Calculations on PtRh₄B₂ in Ima2 with r2SCAN meta-GGA yield a hyperbolic bandwidth of 0.00 eV and an interband ε2 averaged over 800–2500 nm of 62.
Calculations on Ba2MgZn in P4/mmm with r2SCAN meta-GGA yield a hyperbolic bandwidth of 0.00 eV and an interband ε2 averaged over 800–2500 nm of 22.